Simulation summary

Task: estimate the SCAN+rVV10 result for MgHgCd2Te4 (Cm, #8).
Answer: hole mass (harmonic mean over directions) 0.156 m_e

Task: estimate the r²SCAN result for MgSr2BN3 (P4/mmm, #123).
Answer: hole mass (harmonic mean over directions) 0.887 m_e

Task: estimate the DFT-LDA result for Hg2PdK2Cl8 (C2/m, #12) (remark: doubtful: it relaxed to a cell whose proportions differ from the given one's by over 8%).
Answer: hole mass (harmonic mean over directions) 1.567 m_e

Task: estimate the r²SCAN result for W2Ca6N6O (R-3, #148).
Answer: hole mass (harmonic mean over directions) 1.004 m_e and median energy of the optical transitions 5.647 eV